Simulation summary

* cubic GaAl₃P₄ (space group P4̄3m, #215), Cr_Ga, an ordered alloy: r2SCAN distance from the Cr atom to its nearest neighbour, P (charge -2) 2.43 Å, displacement of the Cr atom from the lattice site (charge -2) 0.01 Å
* cubic InAl₃P₄ (space group P4̄3m, #215), Cr_Al, an ordered alloy: DD-RSH-CAM distance from the Cr atom to its nearest neighbour, P (charge +1) 2.37 Å, displacement of the Cr atom from the lattice site (charge +1) 0.02 Å, distance from the Cr atom to its nearest neighbour, P (charge 0) 2.41 Å, displacement of the Cr atom from the lattice site (charge 0) 0.03 Å, distance from the Cr atom to its nearest neighbour, P (charge -1) 2.47 Å, displacement of the Cr atom from the lattice site (charge -1) 0.01 Å